DFT results

Q: What does DFT-PBE give for tetragonal TaHfC2 (space group P-4m2, no. 115) (biaxial ε∥ = +2%, (100) plane)?
A: The N(E) within ~0.2 eV of EF is 0.336 states/eV per atom and the Fermi velocity averaged over the Fermi surface is 5.865 10⁵ m/s.

Q: What does LAK give for tetragonal WTaC2 (space group P4/mmm, no. 123) (biaxial ε∥ = +3.6%, (100) plane)?
A: The N(E) within ~0.2 eV of EF is 0.435 states/eV per atom and the Fermi velocity averaged over the Fermi surface is 7.606 10⁵ m/s.

Q: What does DFT-PBEsol give for GaAlBi2 (space group R3m) (remark: doubtful)?
A: The N(E) within ~0.2 eV of EF is 0.051 states/eV per atom.

Q: What does DFT-PBE give for tetragonal IrMnTi2 (space group P4/mmm, no. 123) (keeping the Ti2MnCo lattice)?
A: The N(E) within ~0.2 eV of EF is 0.206 states/eV per atom.